DFT (r2SCAN) gives BaAg2SiSTe3 in Cm (remark: doubtful) an average electron effective mass of 0.48 m_e.

M11-L predicts that RbLiCdS₂ in I4̄m2 has an average electron effective mass of 0.28 m_e.

rVV10 predicts that VSi₂I₆ in C2/m has an average electron effective mass of 0.40 m_e.

SCAN predicts that Ga₂Hf₂O₇ in C2/m has an average electron effective mass of 0.43 m_e.